DFT results

r2SCAN+rVV10 with HSE06 band edges predicts that Pnma GdScO3(110) on Cmc21 Si2N2O(100) (remark: 4f levels left out) has a valence-band offset (GdScO₃ minus Si₂N₂O) of 0.0834 eV and a conduction-band offset (GdScO₃ minus Si₂N₂O) of -0.285 eV.

r2SCAN+rVV10 with HSE06 band edges gives F-43m GaSb(110) on P21/c NdSe2(100) (remark: 4f levels left out) a valence-band offset (GaSb minus NdSe₂) of 0.687 eV and a conduction-band offset (GaSb minus NdSe₂) of 0.858 eV.

r2SCAN+rVV10 with HSE06 band edges gives CaF₂ (110)/MgGeN₂ (010) a valence-band offset (CaF₂ minus MgGeN₂) of -4.36 eV and a conduction-band offset (CaF₂ minus MgGeN₂) of 0.965 eV.

r2SCAN+rVV10 with HSE06 band edges predicts that I4/mmm Ca4P2O(001) on Fd-3m Si(100), fit 3 has a valence-band offset (Ca₄P₂O minus Si) of -0.622 eV and a conduction-band offset (Ca₄P₂O minus Si) of 0.298 eV.

r2SCAN+rVV10 with HSE06 band edges gives BaO₂ (001)/CaZrO₃ (100) a valence-band offset (BaO₂ minus CaZrO₃) of 0.0534 eV and a conduction-band offset (BaO₂ minus CaZrO₃) of -1.72 eV.

r2SCAN+rVV10 with HSE06 band edges predicts that CaS (100)/LaSF (001), coincidence cell 2 has a valence-band offset (CaS minus LaSF) of 1.20 eV and a conduction-band offset (CaS minus LaSF) of 2.24 eV.

r2SCAN+rVV10 with HSE06 band edges gives BaSe (100)/Na₂Se (110), coincidence cell 2 a valence-band offset (BaSe minus Na₂Se) of 0.414 eV and a conduction-band offset (BaSe minus Na₂Se) of 0.135 eV.

r2SCAN+rVV10 with HSE06 band edges gives MoSe₂ (0001)/monoclinic Al₂O₃ (100) a valence-band offset (MoSe₂ minus Al₂O₃) of 2.48 eV and a conduction-band offset (MoSe₂ minus Al₂O₃) of -2.76 eV.